Calculated properties

PBE gives Ga substituting for Si (next to 3 Nb, 5 Si and 2 W) in NbW2MoSi8 (Cmmm) (12.5% Ga) a density of states within about 0.4 eV of the Fermi level of 0.307 states/eV per atom.

PBE+D3(BJ) predicts that AlInO3 (R3c) (remark: doubtful) has a hole mass (harmonic mean over directions) of 2.635 m_e.